Calculated properties

compound & symmetry & theory & remark & alloy formation enthalpy from the I4/mmm parent compounds Nb4N3 and Ta4N3 [meV atom⁻¹] \\
\hline
ordered Ta3.5Nb0.5N3 & No. 12 & TM & doubtful: it includes the strain energy of another functional's geometry & 1.987 \\
ordered Ta2.5Nb1.5N3 & No. 12 & TM & doubtful: it includes the strain energy of another functional's geometry & 4.421 \\